DFT results

According to LDA, γ-zirconium monohydride in P4_2/mmc, #131 has a density of states within about 0.2 eV of the Fermi level of 0.521 states/eV per atom and a mean Fermi velocity of 3.764 10⁵ m/s.

At the r2SCAN level, Hf3Mo3Sn2 in R32, #155 (under biaxial strain of +2.4% in the (11-20) plane, other dimensions fixed) shows a density of states within about 0.2 eV of the Fermi level of 0.942 states/eV per atom, an energy relative to the unstrained cell of 22.25 meV/atom and a mean in-plane stress, positive in tension of 7.612 GPa.

According to optB88-vdW, NbWMoS6 in Cm, #8 has a density of states within about 0.2 eV of the Fermi level of 0.347 states/eV per atom.

According to PBE, Ga4As in P-43m (on the lattice of Ga4P) has a density of states within about 0.2 eV of the Fermi level of 0.360 states/eV per atom.

According to rSCAN, Ti2ZrC3 in I4/mmm, #139 has a density of states within about 0.2 eV of the Fermi level of 0.124 states/eV per atom.

According to r2SCAN, TaSi3C4 in Pm, #6 (at 3 gigapascals) has a density of states within about 0.2 eV of the Fermi level of 0.267 states/eV per atom.

At the LDA level, Be2HfCo in Fm-3m shows a density of states within about 0.2 eV of the Fermi level of 0.448 states/eV per atom and a mean Fermi velocity of 4.332 10⁵ m/s.

According to AM05, cubic BaMoO3 (ε_biax = -1% in the (110) plane) (remark: doubtful: the k-mesh, or the interpolation on it, may be too coarse) has a density of states within about 0.2 eV of the Fermi level of 0.363 states/eV per atom.

At the PBEsol level, Ga2PSb in P3m1, #156 (keeping the In2PSb lattice) shows a density of states within about 0.2 eV of the Fermi level of 0.092 states/eV per atom, a shear modulus (Hill average) of 25.48 GPa, a Young's modulus (Hill average) of 52.87 GPa, an elastic constant C11 of 53.92 GPa, an elastic constant C12 of 5.08 GPa and an elastic constant C13 of -2.39 GPa.

At the PBEsol level, Ag3Cu3In2 in Pmm2, #25 (under uniaxial strain of +1% in the [100] direction) shows a density of states within about 0.2 eV of the Fermi level of 0.286 states/eV per atom, an energy relative to the unstrained cell of 0.104 meV/atom and a uniaxial stress, positive in tension of 0.187 GPa.

At the PBEsol level, HoAgTe2 in I41/amd (remark: doubtful) shows a density of states within about 0.2 eV of the Fermi level of 0.908 states/eV per atom and a spin polarisation near the Fermi level of -70.89 %.

At the r2SCAN+rVV10 level, GdYSi4 in I-4m2, #119 (+3.38% shear deformation between [001] and [100]) shows a density of states within about 0.2 eV of the Fermi level of 0.389 states/eV per atom, a spin polarisation near the Fermi level of -1.06 % and a largest spin moment on one atom of 6.791 μB.

At the LDA level, a 2D slab of niobium diselenide shows a density of states within about 0.2 eV of the Fermi level of 0.689 states/eV per atom.

At the WC level, Pt4GeSi in C2/m, #12 (at 6 gigapascals) shows a density of states within about 0.2 eV of the Fermi level of 0.246 states/eV per atom.

At the TPSS level, Sr2NbTiO6 in P4/mmm shows a density of states within about 0.2 eV of the Fermi level of 0.213 states/eV per atom.

According to LDA (VWN), MnRhCd2 in Fm-3m, #225 has a density of states within about 0.2 eV of the Fermi level of 0.659 states/eV per atom, a mean Fermi velocity of 4.349 10⁵ m/s, a spin polarisation near the Fermi level of -30.35 % and a largest spin moment on one atom of 3.683 μB.

According to LDA (VWN), PbGe in F-43m, #216 (keeping the SnGe lattice) has a density of states within about 0.2 eV of the Fermi level of 0.133 states/eV per atom.

According to LDA, AgCu2Sb2 in P-3m1, #164 (at 2 gigapascals) has a density of states within about 0.2 eV of the Fermi level of 0.356 states/eV per atom.

At the BLYP level, RbLaIrO4 in I4mm, #107 shows a density of states within about 0.2 eV of the Fermi level of 0.593 states/eV per atom.

At the PBE level, FeMnPtNi in P2/m, #10 (remark: not the ground state) shows a density of states within about 0.2 eV of the Fermi level of 1.351 states/eV per atom, a mean Fermi velocity of 2.510 10⁵ m/s, a spin polarisation near the Fermi level of -1.07 % and a largest spin moment on one atom of 2.517 μB.

At the rev-vdW-DF2 level, Hf2VSe6 in P-3m1 (remark: doubtful) shows a density of states within about 0.2 eV of the Fermi level of 0.501 states/eV per atom.

At the r2SCAN level, Mg3Au in P6_3/mmc, #194 (keeping the Mg3Ir lattice) (remark: doubtful) shows a density of states within about 0.2 eV of the Fermi level of 0.274 states/eV per atom.

At the LDA level, Pt2Cu3Al3 in P-6m2, #187 shows a density of states within about 0.2 eV of the Fermi level of 0.445 states/eV per atom.

At the PBE level, orthorhombic copper germanium selenide in Imm2, #44 shows a density of states within about 0.2 eV of the Fermi level of 0.176 states/eV per atom.